First-principles data

amorphous InGaZnO4, In atom (bonded to 5 O at 2.04 to 2.33 Å), defect-free, quenched sample 6
functional: HSE06 on r2SCAN geometries
remark: such values missed their lab check, which had only other elements; a learned potential made the glass
C_Q (e²qQ/h) of ¹¹⁵In: 314 MHz

neutral complex [SnCl₃(OH)(H₂O)₂] in water, octahedral, spin multiplicity 1
functional: B3LYP-D4/C-PCM with no outer waters
shortest Sn–Cl bond length: 2.410 Å
maximum Sn–Cl bond length: 2.418 Å
r(Sn-OH): 2.012 Å
d(Sn–OH2): 2.274 Å

decomposition of surface-bound CH₂CN to surface-bound CHCN and hydrogen adatom on Co(0001)
functional: rev-vdW-DF2
remark: not checked against measurements
reaction energy E_rxn, non-interacting separate adsorbates: 0.15 eV

amorphous Si3N4 with 4.3 NH2 and 4.3 NH per nm², etch step (*N)2(*NH)Si(NH2) + HF(g) + HF(g) → (*N)(*NH)SiF(NH2) + *NH + HF(g) (HF breaking the Si-N back bond (to *N), with a second HF as the proton's relay), at the Si that starts bonded to N at 1.71, N at 1.71, N at 1.81 and N at 1.85 Å, whose 1.81 Å bond breaks, 1.16 nm² cell
functional: r2SCAN+rVV10
remark: one patch of a glass that a learned potential made; one site of one small amorphous model; the surface is metastable, as it has a lower form
zero-point energy correction to the TS energy with respect to the isolated reactants: 0.24 eV

intermetallic Al₃Sc(221) surface, L12 structure, unreconstructed, vicinal to (111), second lowest-energy edge termination in PBEsol at midway chemical potentials, whose least coordinated atom is Al with 7 neighbours, with 0.33 fewer Sc atoms per period than the crystal and its terraces would have
functional: RPBE on rescaled PBEsol geometries
remark: not checked against measurements
E_surf (chemical potentials midway between the pure elements' limits): 1.28 J/m2

molybdenum (110) surface, bare before adsorption, with 21.5 × 10¹⁴ F atoms/cm² adsorbed, 0.84 nm² supercell
functional: r2SCAN+rVV10
remark: a rebuilt layer, which a real surface needn't reach
mean atoms-in-molecules (AIM) charge by Bader partitioning for added F with Mo coordination number 2: -0.65 e
mean F-Mo bond length for added F bonded to 2 Mo: 2.065 Å

α-quartz SiO₂, hydrogen interstitial defect complexed with a native oxygen interstitial, charge 0, spin 1/2, about C1 symmetry, nucleus: O with 1 H at 0.98 Å and 1 Si at 1.95 Å, part of the defect and with the most spin
functional: HSE06
a_iso(¹⁷O): -47.9 MHz
anisotropic part b of the ¹⁷O hyperfine interaction (A∥ = a_iso + 2b): -121 MHz
quadrupolar coupling constant χ of oxygen-17: 10.6 MHz
nuclear quadrupole coupling asymmetry η: 0.70
spin density integrated over the atom's Voronoi cell: 0.688 electrons
l = 0 projected spin population in the atom's PAW sphere: 0.011 electrons

clean Ru(0001), reaction Hf(NMe2)4 → C8H23HfN4* + H* (by C-H scission; Hf(NMe2)4 = tetrakis(dimethylamido)hafnium) at a full inhibitor layer of butylamine (bound by BuNH2 → C4H10N* + ½ H2; 2.5 per nm²), surface cell area 1.57 nm²
functional: rev-vdW-DF2//r2SCAN+rVV10
remark: not checked against measurements
TS energy relative to separated reactants: 0.38 eV
activation energy from the adsorbed state: 1.22 eV
ΔE_TS, inhibited minus uninhibited surface, each at its best site: 3.22 eV
adsorbed-product state energy with respect to the isolated reactants: -0.22 eV

clean Rh(111), Si atom (bonded to N and 3 C; one of 2 alike) of intact adsorbed SiMe3(NHSiMe3), θ = 1.01 nm⁻²
functional: r2SCAN ΔSCF on r2SCAN+rVV10 geometries
remark: not checked against measurements; at best metastable, as a reacted form is lower
core-level Si 2p3/2 binding-energy shift (relative to Si bonded to N and 3 C in gaseous SiMe3(NHSiMe3), after adding the adsorbate-free surface's work function): -0.48 eV
initial-state part of the Si 2p3/2 shift (relative to Si bonded to N and 3 C in gaseous SiMe3(NHSiMe3), after adding the adsorbate-free surface's work function): 1.00 eV
final-state (screening) part of the Si 2p3/2 shift (relative to Si bonded to N and 3 C in gaseous SiMe3(NHSiMe3), after adding the adsorbate-free surface's work function): -1.48 eV

missing oxygen atom in amorphous In-Ga-Zn oxide with In, Ga and Zn in the atomic ratio 1:1:4, 156-atom supercell, sample 4
functional: HSE06 (relaxed in HSE06) + transition-state theory with r2SCAN prefactors
remark: a learned potential made the glass; not checked against measurements; the highest saddle's energy is only estimated
log10 D (cm²/s) at 100 °C, E_F at the CBM, with trapping in charge state 0: -21.2
log10 D (cm²/s) at 200 °C, E_F at the CBM, with trapping in charge state 0: -16.9
log10 D (cm²/s) at 300 °C, E_F at the CBM, with trapping in charge state 0: -14.1
log10 D (cm²/s) at 400 °C, E_F at the CBM, with trapping in charge state 0: -12.2

initially bare Ir(111), after adsorbing 1.3 F per nm², reaction 1/2 F2(g) → F(surface), 0.76 nm² cell
functional: RPBE//r2SCAN+rVV10
remark: r2SCAN+rVV10 missed its lab check
average reaction energy from zero to this coverage: -2.19 eV

non-polar orthorhombic Hf₀.₅Zr₀.₅O₂ (space group Pbcn) co-doped with 12.5 cat.% Y and 12.5 cat.% Ta, stress-free, Hf₁₂Zr₁₂Y₄Ta₄O₆₄ SQS supercell, one configuration
functional: PBEsol
remark: not checked against measurements
calculated bandgap (counting any defect levels): 4.17 eV

CaTiO₃ in its perovskite form, (001) film clamped to the lattice of SrVO3, space group P21/m, pseudocubic axes a ≤ b, single domain at 0 K and fixed strain
functional: r2SCAN+rVV10 with PBEsol's Born charges and ε∞
remark: this method missed its lab check; r2SCAN+rVV10 overestimates undoped CaTiO3's permittivity
through-thickness large-signal dielectric constant κ for a ±1 MV/cm field swing: 178
electric-field-induced polarisation normal to the film plane at 1 MV/cm: 15.71 μC cm⁻²
dielectric energy storage density under a field of 1 MV/cm perpendicular to the film: 5.76 J/cm³

Mo3Si (space group Pm-3n), (110) surface, outer planes as cut: Mo2/Mo2/Mo2/Si2 at depths of 0.0/0.9/1.7/2.6 Å
functional: optB88-vdW//rev-vdW-DF2
remark: not checked against measurements
E_surf (at mid-range chemical potentials): 3.41 J/m2

the reaction Al(N(CH3)2)3Cl* → Al(N(CH3)2)3* + Cl* on Al/Co-terminated CoAl(110)
functional: optB88-vdW//rev-vdW-DF2
remark: this method puts whole depositions too far uphill
reaction energy E_rxn, non-interacting separate adsorbates: -0.56 eV

production of CHF₂⁻ plus CH₂FCF₂ by dissociative attachment of a free electron to vapor-phase CHF₂CF₂CH₂F, parent molecule: 1,1,2,2,3-pentafluoropropane
functional: CCSD(T)//ωB97X-D3(BJ)
remark: not checked against measurements
thermodynamic threshold (T = 0 K): 3.31 eV

Σ73 (11 5 0)[001] symmetric tilt grain boundary in bcc W
functional: PBEsol + Landauer transport
remark: the same calculation in r2SCAN missed its lab check
areal resistance: 1.22 fΩ m²
mean electron reflection probability: 53.3 %
G/A (Landauer): 0.4380 ×10¹⁵ S/m²

additional H atom in a-Ti₆₀Ni₄₀, ensemble average over cells
functional: r2SCAN
remark: this method missed its lab check on diffusion barriers; a learned potential made the glass
zero-point correction to the solution energy at the most stable site (from H2 gas): 0.09 eV
zero-point correction to the activation energy of permeation (from H2 gas): 0.03 eV
zero-point correction to the activation energy of diffusion: -0.06 eV

SiO₂-on-Si₃N₄ structure (model no. 2), O atom (bonded to 2 Si at 1.67 to 1.68 Å with an angle of 114°; 2.5 Å from the defect's centre; 2.0 Å into the amorphous Si3N4 from the interface) at a Si dangling bond (backed by three N) (charge -1; 2.5 Å into the amorphous Si3N4 from the interface) in a stack
functional: HSE06 ΔSCF
remark: atoms' shifts narrowly missed their lab check; one small model of the interface
O 1s core-level shift (CLS) referenced to the same atom in the defect-free cell: -1.27 eV

loss of OH from Os(OH)₂ to give Os(OH) in the gas phase
functional: ωB97M-V//ωB97X-D3(BJ)
remark: not checked against measurements; a ground state's spin is unsure
D_0: 4.35 eV

interstitial H in amorphous In-Zn oxide (In:Zn = 5:1), 174-atom sample no. 6
functional: DD-PBE0 + transition-state theory with r2SCAN prefactors
remark: a learned potential made the glass; the activation energy is too high, to judge by measurements
log10 of the defect diffusivity in cm²/s, charge +1, 100 °C: -18.3
log10 of the defect diffusivity in cm²/s, charge +1, 200 °C: -14.7
log10 of the defect diffusivity in cm²/s, charge +1, 300 °C: -12.3
log10 of the defect diffusivity in cm²/s, charge +1, 400 °C: -10.6

amorphous Ta₂O₅ with 4.7 OH/nm², reaction [C6H6N]* + Ru(tmm)(CO)3 → [C6H6N]Ru(tmm)(CO)2* + CO (Ru(tmm)(CO)3 = tricarbonyl(trimethylenemethane)ruthenium) at a full inhibitor layer of aniline (bound by aniline + OH* → C6H6N* + H2O; 3.9 per nm²), less one molecule per cell,, cell footprint 1.27 nm², gas pressure set to 10 Pa
functional: transition-state theory on rev-vdW-DF2//r2SCAN+rVV10
remark: not checked against measurements; from a constrained structure, not a true saddle; one patch of a glass that a learned potential made; the slab has a lower form; with estimated vibrations
lg(r_net / s⁻¹) per site, competing pathways excluded, T = 150 °C: -24.9
lg(r_net / s⁻¹) per site, competing pathways excluded, T = 250 °C: -20.4
lg(r_net / s⁻¹) per site, competing pathways excluded, T = 350 °C: -17.4

the reactant complex of the gas-phase reaction HfI4 + Si(OH)(CH3)(OSiH3)2 → Hf(OSi(CH3)(OSiH3)2)I3 + HI, singlet; second reactant: a molecular model of a silanol beside a methyl; surface modeled: a low-k organosilicate
functional: ωB97X-D3(BJ)
entropy relative to the separated reactants at 298 K and 1 bar: -186.3 J/(mol K)
net charge of the first reactant fragment from Hirshfeld population analysis: -0.10 e

gaseous Co(CH3)Cl
functional: ωB97M-V//ωB97X-D3(BJ)
ground-state spin multiplicity: 4